Compound  Space group  Functional  Spin polarisation of the current, negative for the minority spin [%]  Lowest plasma frequency of any direction [eV]  Highest plasma frequency of any direction [eV]  Resistivity times mean free path [10⁻¹⁶ Ω m²]  Resistivity times mean free path, along the best axis [10⁻¹⁶ Ω m²]  Resistivity times mean free path, along the worst axis [10⁻¹⁶ Ω m²]
YZrN2  R-3m  r2SCAN  0.00  5.93  6.35  12.2  11.0  12.9